Task: estimate the r2SCAN result for RuSi2 (P4/mmm).
Answer: shear elastic modulus 110 GPa and modulus of elasticity 278 GPa

Task: estimate the PBEsol result for ordered Mg0.5Zn0.5O (P3m1).
Answer: shear elastic modulus 43 GPa and modulus of elasticity 116 GPa

Task: estimate the r2SCAN+rVV10 result for Zr2BeGeTe (P-6m2).
Answer: shear elastic modulus 87 GPa and modulus of elasticity 210 GPa

Task: estimate the r2SCAN result for Sn2GeTe3 (P31).
Answer: shear elastic modulus 20 GPa and modulus of elasticity 50 GPa

Q: What does r2SCAN give for LiTiAl2 (I4/mmm)?
A: The shear elastic modulus is 28 GPa and the modulus of elasticity is 74 GPa.

Task: estimate the r2SCAN result for KLi2Ba4Fe2H15 (P-3m1).
Answer: shear elastic modulus 25 GPa and modulus of elasticity 61 GPa

Task: estimate the r2SCAN result for NaLaSn2(P2Se6)(P2S6) (P1).
Answer: shear elastic modulus 13 GPa and modulus of elasticity 33 GPa

Task: estimate the PBEsol result for Ti4VB2S2 (Cmce).
Answer: shear elastic modulus 99 GPa and modulus of elasticity 251 GPa